Computed values

Rb2PdH4 (P42/mnm), (100) surface, 14.5 Å film
functional: HSE06
film thickness t from the outermost nuclear positions: 13.69 angstrom
shortest interatomic distance: 1.634 angstrom

Rb3CrH6 (Fm-3m), (110) surface, 9.3 Å film
functional: HSE06
film thickness t from the outermost nuclear positions: 8.383 angstrom
shortest interatomic distance: 1.733 angstrom

Mg₅NiZn₄ (P4/mmm, No. 123), (110) slab, 9.0 Å slab
functional: r2SCAN
remark: doubtful: two programs disagree under PBEsol
film thickness t from the outermost nuclear positions: 7.337 angstrom
shortest interatomic distance: 2.558 angstrom

SrHF (P4/nmm), (101) surface, 13.3 Å film
functional: HSE06
film thickness t from the outermost nuclear positions: 11.85 angstrom
shortest interatomic distance: 2.488 angstrom